formula & space group & case & method & remark & result \\
\hline
SmMn6Ge6 & #191 & - & r2SCAN meta-GGA & - & formation energy -0.3 eV per atom \\
Cd3In2Se6 & #146 & - & r2SCAN+rVV10 & - & shear modulus 14 GPa; Young's modulus 37 GPa \\
Cu2HgSiTe3S & Cm & (001) surface & r2SCAN+rVV10 & may be polar & surface energy 0.8 J/m² \\
Pr2AlTe & Cmcm & - & r2SCAN meta-GGA & - & formation energy -1.1 eV per atom \\